[r²SCAN+rVV10] Ti2VO6 (#12): B_0 = 185 GPa
[r²SCAN] Sc3Hf4NbN8 (#123): B_0 = 262 GPa
[HSE] NH4Cd2ClF4 (#62): computed lowest direct bandgap = 4.59 eV, computed electronic band gap E_g with SOC included = 4.55 eV
[r²SCAN+rVV10] Sc3ZrGaSi2Te(010) (#63): work function = 3.92 eV
[r²SCAN] layered perovskite Sr2RuO4 (I4/mmm) (remark: the magnetic order is undecided): maximum atomic magnetic moment μ_max = 1.09 μ_B, magnetic polarization J = 0.24 T, absolute spin polarisation at the Fermi level = 99 %, energy of the lowest non-ferromagnetic order relative to the ferromagnetic state = 2 meV per magnetic atom
[r²SCAN+U] CoMnO4 (C2/c): net magnetization = 0.00 μ_B/atom
[r²SCAN+rVV10] ordered Cd0.25Zn0.75GaSbTe (#8): volume = 29.1 Å^3/atom
[r²SCAN+rVV10] tetraarsenic trisulfide (#11): shear elastic modulus = 6 GPa, Young modulus = 16 GPa